Computed values

Compound	Symmetry	Case	Theory	Remark	Result	lab value
ordered In0.2Ga0.8P0.8Sb0.2	R3m, No. 160	+4.5% shear deformation between [11-20] and [1-100]	PBEsol	-	lowest optical phonon at the zone centre (negative if imaginary) 36.02 cm⁻¹	-
Mg6TiO8	Fm-3m	+1.5% uniaxial strain along [001]	SevenNet-0 (machine-learned potential)	-	energy relative to the unstrained cell 0.993 meV/atom; uniaxial stress, positive in tension 2.004 GPa	-
InGa4P2As3	R3m	-	PET-OMat-S (machine-learned potential)	-	shear modulus (Hill average) 37.07 GPa; Young's modulus (Hill average) 92.71 GPa; elastic constant C11 116.5 GPa; elastic constant C12 37.11 GPa; elastic constant C13 30.21 GPa; elastic constant C33 129.2 GPa	-
MoNb4Ta	Cmmm, No. 65	+2% uniaxial deformation along [100]	PBEsol	-	volume 17.2 Å³ per atom	-
NbYSe4	C2/c, No. 15	(010) in-plane biaxial strain of -2%	r²SCAN	without LO-TO splitting	highest zone-center phonon frequency 287 cm⁻¹	-
ordered Mg0.2Cd0.2Zn0.6Te	R3m, No. 160	-	MACE-MPA-0+D3(BJ) (machine-learned potential)	without LO-TO splitting	highest zone-center phonon frequency 267 cm⁻¹	-
PtPdK4S4	Cm, No. 8	-	PET-OMAD-S (machine-learned potential)	-	transverse speed of sound in a polycrystal 1.913 km/s; elastic Debye temperature 219.9 K	-
Al2SrS2Se2	Cccm, No. 66	-	rMGGAC	-	hole mass (harmonic mean over directions) 0.835 m_e	-
Ba2Zn	I4/mmm	-	LDA	-	volume 37.8 Å³ per atom	-
CdSiN2	I-42d	-	r²SCAN	-	lattice constant a 4.812 Å; lattice constant c 8.165 Å; density 5.920 g/cm³; mean distance to the nearest neighbour 1.882 Å; shortest distance from N to its first shell of neighbours 1.747 Å; longest distance from N to its first shell of neighbours 1.747 Å	-
Na2GeN2	I4/mmm, No. 139	(100) in-plane biaxial strain of -0.75%	HSE06	without LO-TO splitting	highest zone-center phonon frequency 1004 cm⁻¹	-
beta-ThCl4	-	-	r²SCAN	-	lattice constant a 8.541 Å; lattice constant c 7.600 Å; density 4.479 g/cm³; mean distance to the nearest neighbour 2.731 Å; mean distance from Th to its 8 nearest neighbours 2.830 Å	a = 8.49 Å (β), density = 4.6 g/cm³ (ThCl4 type, body-centred tetragonal, X-ray density, X-ray diffraction)
Hf4ZnGa	I422	-	HSE06	-	density of states within about 0.2 eV of the Fermi level 0.603 states/eV per atom	-
orthorhombic perovskite TiMgO3	-	-	r2SCAN+rVV10	-	formation energy -3.22 eV per atom	TiMgO3 (geikelite, R-3): formation enthalpy = -1572.8 kJ/mol (298.15 K)
antiperovskite InCo3N	-	-	PBEsol	-	volume 10.9 Å³ per atom	-
ReBa2KO6	Fm-3m, No. 225	-	PBEsol	-	mean electron effective mass 0.84 electron masses	-
wurtzite BeS	P63mc, No. 186	(11-20) in-plane biaxial strain of -1.5%	HSE06+BSE	doubtful: the reference from which the result counts may be unsound	binding energy of the lowest direct exciton 0.309 eV	-
Ga4BSb5	I-4, No. 82	-	HISS	-	computed smallest direct gap 1.667 eV; hole mass (harmonic mean over directions) 0.135 m_e	-
MgSb2	I4122, No. 98	-	SevenNet-0 (machine-learned potential)	-	formation energy -0.10 eV per atom	-
GaAlBaPo4	I222, No. 23	-	vdW-DF-cx	-	formation energy -0.58 eV per atom	-
InAg2Cu	I4/mmm, No. 139	-	optB88-vdW	without LO-TO splitting	highest zone-center phonon frequency 151 cm⁻¹	-
AuMoNb2	Fm-3m, No. 225	-	HSE06	-	computed band gap 0.00 eV	-
ordered Hg0.5Mg0.5Se0.75Te0.25	P-4m2, No. 115	(100) in-plane biaxial strain of +0.8%	r²SCAN	-	energy relative to the unstrained cell 0.835 meV/atom; mean in-plane stress, positive in tension 0.573 GPa	-
CuPd2As	Fm-3m, No. 225	-	PBEsol+SOC	-	density of states within about 0.2 eV of the Fermi level 0.431 states/eV per atom; mean Fermi velocity 6.178 10⁵ m/s	-